DFT results

| compound | system | method | remark | result |
|---|---|---|---|---|
| Si(ads) on Ru(0001) predosed with Si to 12.6 atoms per nm² | cell cross-section 1.59 nm^2 | RPBE//rev-vdW-DF2 | the same calculation in rev-vdW-DF2 missed its lab check on clean surfaces; the layer has a lower arrangement that the search missed; the search may have missed a lower arrangement of the layer | formation energy (against SiH4(g) and H2(g)) -0.58 eV |
| an O vacancy near the interface of Al2O3 on Ga-terminated GaAs(001) | 1.3 Å into the amorphous Al2O3 from interface 2, the lower cation-terminated (001) face of GaAs against Al2O3, at a site bonded to 2 Al + 1 Ga, Fermi level at the VBM of GaAs, against O2 molecules | r2SCAN | one site in one model; not converged with the cell's size; a lower structure may be missing; not checked against measurements | formation energy (charge +2) 3.70 eV |
| CH2 adsorbed on the Ir(100) surface | - | RPBE//rev-vdW-DF2 | the same calculation in rev-vdW-DF2 missed its lab check | formation energy (against CH4(g) and H2(g)) 0.78 eV |
| O_i near the interfaces of HfO2 with a SiO2 interlayer on Si(110) | 4.1 Å into the amorphous HfO2 from interface 3, the second interface of SiO2 with HfO2, bonded to 2 Hf + 1 O at charge 0, bonded to 3 Hf at charge -2, Fermi level at the VBM of Si, against O2 molecules | HISS | one site in one model; the defect moves or rebonds away from this site; its depth differs with its charge; not checked against measurements | formation energy (charge -2) -2.21 eV |
| SiH2I adsorbed on Si-terminated PtSi(011) (axes b < a < c) precovered with 4.4 PF3 per nm² | cell cross-section 1.58 nm^2 | rev-vdW-DF2 | this method missed its lab check on clean surfaces; the surface itself rearranges; the layer rearranges into a higher form than its reference, and a lower one may exist; an adsorbed state may be short-lived; the layer has a lower arrangement that the search missed; the search may have missed a lower arrangement of the layer | formation energy (against SiH4(g), HI(g) and H2(g)) -1.36 eV; change in adsorption energy from the clean surface (positive if weaker) 0.43 eV |
| interstitial Na atom in the vicinity of the a-Al2O3/a-InGaZnO4 interface | 1.6 Å into the amorphous InGaZnO4 from interface 1, bonded to 4 O at charge +1, Fermi level at the VBM of amorphous InGaZnO4, against bcc Na | r2SCAN | one site in one model; not checked against measurements | formation energy (charge +1) -3.49 eV |
| near-interface V_O for SiO2 on polar 4H-SiC faces, model 3 | 3.8 Å into the amorphous SiO2 from interface 1, the Si face, (0001), of 4H-SiC against SiO2, at a site bonded to 2 Si, Fermi level at the VBM of 4H-SiC, against O2 molecules | HISS | one site in one model; not checked against measurements | formation energy (charge 0) 6.08 eV |
| CH3CH(CH3)NCCH3 adsorbed on the (010) surface of NiSi with mixed Ni/Si termination (lattice parameters b < a < c) | - | rev-vdW-DF2 | this method missed its lab check | formation energy (against CH4(g), NH3(g) and H2(g)) 2.76 eV |
| substitutional hydrogen on an oxygen site, H_O, in amorphous indium gallium magnesium oxide (In:Ga:Mg = 1:1:1) | site-averaged, EF at the CBM, relative to ½O2 and ½H2 | HSE06 (relaxed in HSE06) | a learned potential made the glass; not checked against measurements | formation energy (charge +1) 3.65 eV |
| CH3O adsorbed on Mo(321) precovered with 1.8 acac per nm² | 1.67 nm² cell, acac: acetylacetonate | RPBE//rev-vdW-DF2 | the same calculation in rev-vdW-DF2 missed its lab check on clean surfaces; the layer has a lower arrangement that the search missed | formation energy (against CH4(g), H2O(g) and H2(g)) -0.12 eV |
| O at an interstitial site near the interface between the MoS2 monolayer and its amorphous Al2O3 overlayer | 2.1 Å into the amorphous Al2O3 from interface 1, bonded to 1 Al + 1 O at charge +2, bonded to 2 Al + 1 H at charge -2, Fermi level at the VBM of monolayer MoS2, against O2 molecules | r²SCAN+rVV10 | one site in one model; its depth differs with its charge; not checked against measurements | formation energy (charge +1) 1.51 eV |
| Al(iPr-amd)Cl adsorbed on Al/Cu-terminated θ-CuAl2(101) | iPr-amd: N,N'-diisopropylacetamidinate | optB88-vdW//rev-vdW-DF2 | the same calculation in rev-vdW-DF2 missed its lab check | formation energy (against Al(s), CH4(g), NH3(g), HCl(g) and H2(g)) 2.78 eV |